Relaxed structures from a DFT study of the solute Zn on the (111) surface of Cu (Fm-3m); unreconstructed, with the A step (close-packed, with a square microfacet), on the vicinal (557) surface with terraces 12.4 Å wide, one Zn per 7.6 Å of step

They can include metastable forms, forms that only their symmetry keeps from distorting, and reference structures, such as a clean host or a free molecule. Many lattices were held, and may come from another functional.

A slab (83 Cu and 1 Zn atoms), relaxed in PBEsol with the first 42 atoms held:
84
Lattice="7.5721 0 0 3.786 12.5568 0 0 0 23.7" pbc="T T F"
Cu 3.155 8.561 5.507
Cu 5.679 8.561 5.507
Cu 8.203 8.561 5.507
Cu 4.417 10.718 5.866
Cu 6.941 10.718 5.866
Cu 9.465 10.718 5.866
Cu 1.893 0.317 6.224
Cu 4.417 0.317 6.224
Cu 6.941 0.317 6.224
Cu 3.155 2.473 6.583
Cu 5.679 2.473 6.583
Cu 8.203 2.473 6.583
Cu 1.893 4.63 6.942
Cu 4.417 4.63 6.942
Cu 6.941 4.63 6.942
Cu 3.155 6.786 7.301
Cu 5.679 6.786 7.301
Cu 8.203 6.786 7.301
Cu 4.417 8.942 7.659
Cu 6.941 8.942 7.659
Cu 9.465 8.942 7.659
Cu 5.679 11.098 8.018
Cu 8.203 11.098 8.018
Cu 10.727 11.098 8.018
Cu 0.631 0.698 8.377
Cu 3.155 0.698 8.377
Cu 5.679 0.698 8.377
Cu 1.893 2.854 8.736
Cu 4.417 2.854 8.736
Cu 6.941 2.854 8.736
Cu 3.155 5.01 9.094
Cu 5.679 5.01 9.094
Cu 8.203 5.01 9.094
Cu 4.417 7.166 9.453
Cu 6.941 7.166 9.453
Cu 9.465 7.166 9.453
Cu 3.155 9.322 9.812
Cu 5.679 9.322 9.812
Cu 8.203 9.322 9.812
Cu 4.417 11.479 10.171
Cu 6.941 11.479 10.171
Cu 9.465 11.479 10.171
Cu 1.894 1.078 10.509
Cu 4.417 1.078 10.509
Cu 6.941 1.081 10.506
Cu 3.155 3.238 10.865
Cu 5.679 3.238 10.865
Cu 8.203 3.238 10.865
Cu 1.893 5.404 11.239
Cu 4.417 5.404 11.239
Cu 6.941 5.405 11.239
Cu 3.155 7.546 11.604
Cu 5.679 7.543 11.607
Cu 8.203 7.543 11.607
Cu 4.417 9.709 11.948
Cu 9.465 9.709 11.948
Cu 6.941 9.705 11.95
Cu 5.68 11.867 12.299
Cu 8.202 11.867 12.299
Cu 10.727 11.868 12.297
Cu 0.632 1.47 12.643
Cu 3.155 1.47 12.644
Cu 5.678 1.47 12.643
Cu 1.892 3.652 12.987
Cu 4.418 3.652 12.987
Cu 6.941 3.653 12.985
Cu 3.155 5.809 13.432
Cu 5.681 5.81 13.433
Cu 8.201 5.81 13.433
Cu 4.421 7.95 13.731
Cu 6.941 7.956 13.73
Cu 9.461 7.95 13.731
Cu 5.688 10.097 14.085
Cu 8.194 10.097 14.085
Zn 3.155 10.074 14.22
Cu 4.422 12.238 14.427
Cu 6.941 12.234 14.425
Cu 9.46 12.238 14.427
Cu 1.894 1.803 14.767
Cu 4.416 1.803 14.767
Cu 6.941 1.803 14.766
Cu 3.155 3.909 15.044
Cu 5.68 3.907 15.044
Cu 8.202 3.907 15.044

A slab (83 Cu and 1 Zn atoms), relaxed in PBEsol with the first 42 atoms held:
84
Lattice="7.5721 0 0 3.786 12.5568 0 0 0 23.7" pbc="T T F"
Cu 3.155 8.561 5.507
Cu 5.679 8.561 5.507
Cu 8.203 8.561 5.507
Cu 4.417 10.718 5.866
Cu 6.941 10.718 5.866
Cu 9.465 10.718 5.866
Cu 1.893 0.317 6.224
Cu 4.417 0.317 6.224
Cu 6.941 0.317 6.224
Cu 3.155 2.473 6.583
Cu 5.679 2.473 6.583
Cu 8.203 2.473 6.583
Cu 1.893 4.63 6.942
Cu 4.417 4.63 6.942
Cu 6.941 4.63 6.942
Cu 3.155 6.786 7.301
Cu 5.679 6.786 7.301
Cu 8.203 6.786 7.301
Cu 4.417 8.942 7.659
Cu 6.941 8.942 7.659
Cu 9.465 8.942 7.659
Cu 5.679 11.098 8.018
Cu 8.203 11.098 8.018
Cu 10.727 11.098 8.018
Cu 0.631 0.698 8.377
Cu 3.155 0.698 8.377
Cu 5.679 0.698 8.377
Cu 1.893 2.854 8.736
Cu 4.417 2.854 8.736
Cu 6.941 2.854 8.736
Cu 3.155 5.01 9.094
Cu 5.679 5.01 9.094
Cu 8.203 5.01 9.094
Cu 4.417 7.166 9.453
Cu 6.941 7.166 9.453
Cu 9.465 7.166 9.453
Cu 3.155 9.322 9.812
Cu 5.679 9.322 9.812
Cu 8.203 9.322 9.812
Cu 4.417 11.479 10.171
Cu 6.941 11.479 10.171
Cu 9.465 11.479 10.171
Cu 1.893 1.076 10.508
Cu 4.417 1.079 10.508
Cu 6.941 1.076 10.508
Cu 3.154 3.238 10.864
Cu 5.68 3.238 10.864
Cu 8.203 3.239 10.867
Cu 1.894 5.402 11.239
Cu 4.417 5.402 11.238
Cu 6.94 5.402 11.239
Cu 3.156 7.546 11.607
Cu 5.678 7.546 11.607
Cu 8.203 7.548 11.607
Cu 6.94 9.711 11.95
Cu 9.466 9.711 11.95
Cu 4.417 9.709 11.953
Cu 5.679 11.869 12.302
Cu 8.203 11.867 12.3
Cu 10.727 11.869 12.302
Cu 0.631 1.469 12.644
Cu 3.158 1.467 12.641
Cu 5.676 1.467 12.641
Cu 1.895 3.647 12.989
Cu 6.939 3.647 12.989
Cu 4.417 3.652 12.983
Cu 3.167 5.818 13.435
Cu 5.667 5.818 13.435
Zn 8.203 5.829 13.54
Cu 4.417 7.971 13.736
Cu 6.932 7.981 13.735
Cu 9.474 7.981 13.735
Cu 3.157 10.103 14.087
Cu 5.678 10.103 14.087
Cu 8.203 10.102 14.084
Cu 4.417 12.225 14.427
Cu 6.943 12.225 14.427
Cu 9.463 12.225 14.427
Cu 1.9 1.78 14.767
Cu 4.417 1.795 14.766
Cu 6.934 1.78 14.767
Cu 3.153 3.901 15.041
Cu 5.681 3.901 15.041
Cu 8.203 3.852 15.066

A slab (83 Cu and 1 Zn atoms), relaxed in PBEsol with the first 42 atoms held:
84
Lattice="7.5721 0 0 3.786 12.5568 0 0 0 23.7" pbc="T T F"
Cu 3.155 8.561 5.507
Cu 5.679 8.561 5.507
Cu 8.203 8.561 5.507
Cu 4.417 10.718 5.866
Cu 6.941 10.718 5.866
Cu 9.465 10.718 5.866
Cu 1.893 0.317 6.224
Cu 4.417 0.317 6.224
Cu 6.941 0.317 6.224
Cu 3.155 2.473 6.583
Cu 5.679 2.473 6.583
Cu 8.203 2.473 6.583
Cu 1.893 4.63 6.942
Cu 4.417 4.63 6.942
Cu 6.941 4.63 6.942
Cu 3.155 6.786 7.301
Cu 5.679 6.786 7.301
Cu 8.203 6.786 7.301
Cu 4.417 8.942 7.659
Cu 6.941 8.942 7.659
Cu 9.465 8.942 7.659
Cu 5.679 11.098 8.018
Cu 8.203 11.098 8.018
Cu 10.727 11.098 8.018
Cu 0.631 0.698 8.377
Cu 3.155 0.698 8.377
Cu 5.679 0.698 8.377
Cu 1.893 2.854 8.736
Cu 4.417 2.854 8.736
Cu 6.941 2.854 8.736
Cu 3.155 5.01 9.094
Cu 5.679 5.01 9.094
Cu 8.203 5.01 9.094
Cu 4.417 7.166 9.453
Cu 6.941 7.166 9.453
Cu 9.465 7.166 9.453
Cu 3.155 9.322 9.812
Cu 5.679 9.322 9.812
Cu 8.203 9.322 9.812
Cu 4.417 11.479 10.171
Cu 6.941 11.479 10.171
Cu 9.465 11.479 10.171
Cu 1.893 1.076 10.507
Cu 4.417 1.078 10.51
Cu 6.941 1.076 10.507
Cu 3.158 3.236 10.859
Cu 5.676 3.236 10.859
Cu 8.203 3.238 10.864
Cu 1.894 5.405 11.238
Cu 4.417 5.403 11.239
Cu 6.94 5.405 11.238
Cu 3.155 7.545 11.608
Cu 5.679 7.545 11.608
Cu 8.203 7.546 11.605
Cu 4.417 9.706 11.952
Cu 6.941 9.708 11.951
Cu 9.466 9.708 11.951
Cu 5.679 11.868 12.301
Cu 8.203 11.868 12.302
Cu 10.727 11.868 12.301
Cu 0.631 1.472 12.641
Cu 3.154 1.471 12.643
Cu 5.68 1.471 12.643
Cu 1.896 3.656 12.977
Cu 4.417 3.651 12.981
Cu 6.938 3.656 12.977
Cu 3.158 5.815 13.434
Cu 5.676 5.815 13.434
Cu 8.203 5.819 13.426
Cu 4.417 7.961 13.735
Cu 6.94 7.96 13.733
Cu 9.466 7.96 13.733
Cu 3.155 10.095 14.084
Cu 5.679 10.095 14.084
Cu 8.203 10.094 14.083
Cu 4.417 12.225 14.426
Cu 6.942 12.223 14.426
Cu 9.464 12.223 14.426
Cu 1.898 1.788 14.769
Cu 4.417 1.792 14.768
Cu 6.936 1.788 14.769
Cu 3.161 3.901 15.04
Cu 5.673 3.901 15.04
Zn 8.203 3.929 15.119

A slab (84 Cu and 1 Zn atoms), relaxed in PBEsol with the first 42 atoms held:
85
Lattice="7.5721 0 0 3.786 12.5568 0 0 0 23.7" pbc="T T F"
Cu 3.155 8.561 5.507
Cu 5.679 8.561 5.507
Cu 8.203 8.561 5.507
Cu 4.417 10.718 5.866
Cu 6.941 10.718 5.866
Cu 9.465 10.718 5.866
Cu 1.893 0.317 6.224
Cu 4.417 0.317 6.224
Cu 6.941 0.317 6.224
Cu 3.155 2.473 6.583
Cu 5.679 2.473 6.583
Cu 8.203 2.473 6.583
Cu 1.893 4.63 6.942
Cu 4.417 4.63 6.942
Cu 6.941 4.63 6.942
Cu 3.155 6.786 7.301
Cu 5.679 6.786 7.301
Cu 8.203 6.786 7.301
Cu 4.417 8.942 7.659
Cu 6.941 8.942 7.659
Cu 9.465 8.942 7.659
Cu 5.679 11.098 8.018
Cu 8.203 11.098 8.018
Cu 10.727 11.098 8.018
Cu 0.631 0.698 8.377
Cu 3.155 0.698 8.377
Cu 5.679 0.698 8.377
Cu 1.893 2.854 8.736
Cu 4.417 2.854 8.736
Cu 6.941 2.854 8.736
Cu 3.155 5.01 9.094
Cu 5.679 5.01 9.094
Cu 8.203 5.01 9.094
Cu 4.417 7.166 9.453
Cu 6.941 7.166 9.453
Cu 9.465 7.166 9.453
Cu 3.155 9.322 9.812
Cu 5.679 9.322 9.812
Cu 8.203 9.322 9.812
Cu 4.417 11.479 10.171
Cu 6.941 11.479 10.171
Cu 9.465 11.479 10.171
Cu 1.893 1.076 10.511
Cu 4.417 1.076 10.511
Cu 6.941 1.08 10.511
Cu 3.155 3.236 10.867
Cu 5.676 3.237 10.861
Cu 8.206 3.237 10.861
Cu 1.898 5.401 11.233
Cu 4.412 5.401 11.233
Cu 6.941 5.403 11.244
Cu 3.155 7.546 11.619
Cu 5.682 7.553 11.604
Cu 8.2 7.553 11.604
Cu 4.418 9.704 11.958
Cu 6.941 9.698 11.961
Cu 9.464 9.704 11.958
Cu 5.68 11.863 12.303
Cu 8.202 11.863 12.303
Cu 10.727 11.865 12.301
Cu 0.633 1.464 12.645
Cu 3.155 1.468 12.646
Cu 5.678 1.464 12.645
Cu 1.888 3.643 12.994
Cu 4.422 3.643 12.994
Cu 6.941 3.631 12.976
Cu 3.155 5.807 13.432
Cu 5.632 5.815 13.387
Cu 8.251 5.815 13.387
Cu 4.418 7.966 13.753
Cu 6.941 7.958 13.785
Cu 9.465 7.966 13.753
Cu 3.155 10.103 14.086
Cu 5.681 10.103 14.089
Cu 8.201 10.103 14.089
Cu 4.417 12.233 14.429
Cu 6.941 12.238 14.429
Cu 9.465 12.233 14.429
Cu 1.887 1.811 14.768
Cu 4.423 1.811 14.768
Cu 6.941 1.81 14.763
Cu 3.155 3.909 15.05
Cu 5.681 3.937 15.087
Cu 8.201 3.937 15.087
Zn 6.941 6.081 15.425

A slab (84 Cu and 1 Zn atoms), relaxed in PBEsol with the first 42 atoms held:
85
Lattice="7.5721 0 0 3.786 12.5568 0 0 0 23.7" pbc="T T F"
Cu 3.155 8.561 5.507
Cu 5.679 8.561 5.507
Cu 8.203 8.561 5.507
Cu 4.417 10.718 5.866
Cu 6.941 10.718 5.866
Cu 9.465 10.718 5.866
Cu 1.893 0.317 6.224
Cu 4.417 0.317 6.224
Cu 6.941 0.317 6.224
Cu 3.155 2.473 6.583
Cu 5.679 2.473 6.583
Cu 8.203 2.473 6.583
Cu 1.893 4.63 6.942
Cu 4.417 4.63 6.942
Cu 6.941 4.63 6.942
Cu 3.155 6.786 7.301
Cu 5.679 6.786 7.301
Cu 8.203 6.786 7.301
Cu 4.417 8.942 7.659
Cu 6.941 8.942 7.659
Cu 9.465 8.942 7.659
Cu 5.679 11.098 8.018
Cu 8.203 11.098 8.018
Cu 10.727 11.098 8.018
Cu 0.631 0.698 8.377
Cu 3.155 0.698 8.377
Cu 5.679 0.698 8.377
Cu 1.893 2.854 8.736
Cu 4.417 2.854 8.736
Cu 6.941 2.854 8.736
Cu 3.155 5.01 9.094
Cu 5.679 5.01 9.094
Cu 8.203 5.01 9.094
Cu 4.417 7.166 9.453
Cu 6.941 7.166 9.453
Cu 9.465 7.166 9.453
Cu 3.155 9.322 9.812
Cu 5.679 9.322 9.812
Cu 8.203 9.322 9.812
Cu 4.417 11.479 10.171
Cu 6.941 11.479 10.171
Cu 9.465 11.479 10.171
Cu 1.894 1.077 10.508
Cu 4.417 1.072 10.516
Cu 6.94 1.077 10.508
Cu 3.156 3.235 10.866
Cu 5.678 3.235 10.866
Cu 8.203 3.237 10.865
Cu 1.895 5.402 11.238
Cu 4.417 5.403 11.239
Cu 6.939 5.402 11.238
Cu 3.158 7.545 11.616
Cu 5.676 7.545 11.616
Cu 8.203 7.539 11.606
Cu 4.417 9.709 11.942
Cu 6.943 9.704 11.946
Cu 9.463 9.704 11.946
Cu 5.678 11.866 12.297
Cu 8.203 11.859 12.318
Cu 10.728 11.866 12.297
Cu 0.631 1.469 12.642
Cu 3.154 1.462 12.65
Cu 5.68 1.462 12.65
Cu 4.417 3.648 12.986
Cu 1.894 3.65 12.986
Cu 6.94 3.65 12.986
Cu 3.157 5.81 13.432
Cu 5.677 5.81 13.432
Cu 8.203 5.807 13.428
Cu 6.945 7.947 13.736
Cu 9.461 7.947 13.736
Cu 4.417 7.956 13.761
Cu 3.125 10.081 14.065
Cu 5.709 10.081 14.065
Cu 8.203 10.087 14.091
Cu 4.417 12.262 14.427
Cu 6.941 12.229 14.45
Cu 9.465 12.229 14.45
Cu 1.895 1.81 14.774
Cu 4.417 1.802 14.77
Cu 6.939 1.81 14.774
Cu 3.156 3.913 15.043
Cu 5.678 3.913 15.043
Cu 8.203 3.916 15.043
Zn 4.417 10.469 16.059

A slab (84 Cu and 1 Zn atoms), relaxed in PBEsol with the first 42 atoms held:
85
Lattice="7.5721 0 0 3.786 12.5568 0 0 0 23.7" pbc="T T F"
Cu 3.155 8.561 5.507
Cu 5.679 8.561 5.507
Cu 8.203 8.561 5.507
Cu 4.417 10.718 5.866
Cu 6.941 10.718 5.866
Cu 9.465 10.718 5.866
Cu 1.893 0.317 6.224
Cu 4.417 0.317 6.224
Cu 6.941 0.317 6.224
Cu 3.155 2.473 6.583
Cu 5.679 2.473 6.583
Cu 8.203 2.473 6.583
Cu 1.893 4.63 6.942
Cu 4.417 4.63 6.942
Cu 6.941 4.63 6.942
Cu 3.155 6.786 7.301
Cu 5.679 6.786 7.301
Cu 8.203 6.786 7.301
Cu 4.417 8.942 7.659
Cu 6.941 8.942 7.659
Cu 9.465 8.942 7.659
Cu 5.679 11.098 8.018
Cu 8.203 11.098 8.018
Cu 10.727 11.098 8.018
Cu 0.631 0.698 8.377
Cu 3.155 0.698 8.377
Cu 5.679 0.698 8.377
Cu 1.893 2.854 8.736
Cu 4.417 2.854 8.736
Cu 6.941 2.854 8.736
Cu 3.155 5.01 9.094
Cu 5.679 5.01 9.094
Cu 8.203 5.01 9.094
Cu 4.417 7.166 9.453
Cu 6.941 7.166 9.453
Cu 9.465 7.166 9.453
Cu 3.155 9.322 9.812
Cu 5.679 9.322 9.812
Cu 8.203 9.322 9.812
Cu 4.417 11.479 10.171
Cu 6.941 11.479 10.171
Cu 9.465 11.479 10.171
Cu 1.893 1.076 10.511
Cu 4.417 1.074 10.512
Cu 6.941 1.074 10.512
Cu 3.155 3.238 10.864
Cu 5.679 3.237 10.863
Cu 8.203 3.238 10.864
Cu 1.893 5.406 11.241
Cu 4.417 5.403 11.238
Cu 6.941 5.403 11.238
Cu 3.157 7.548 11.613
Cu 5.679 7.544 11.617
Cu 8.201 7.548 11.613
Cu 9.465 9.708 11.932
Cu 4.415 9.702 11.954
Cu 6.943 9.702 11.954
Cu 5.679 11.861 12.307
Cu 8.206 11.862 12.309
Cu 10.724 11.862 12.309
Cu 0.631 1.467 12.642
Cu 3.155 1.467 12.642
Cu 5.679 1.465 12.646
Cu 1.893 3.649 12.984
Cu 4.418 3.649 12.984
Cu 6.94 3.649 12.984
Cu 3.16 5.802 13.431
Cu 5.679 5.81 13.43
Cu 8.198 5.802 13.431
Cu 9.465 7.927 13.725
Cu 4.416 7.955 13.757
Cu 6.942 7.955 13.757
Cu 3.183 10.111 14.081
Cu 5.679 10.099 14.095
Cu 8.175 10.111 14.081
Cu 4.421 12.239 14.435
Cu 6.937 12.239 14.435
Cu 9.465 12.226 14.451
Cu 1.893 1.803 14.767
Cu 4.418 1.8 14.767
Cu 6.94 1.8 14.767
Cu 3.155 3.903 15.043
Cu 5.679 3.908 15.041
Cu 8.203 3.903 15.043
Zn 9.465 9.086 15.849
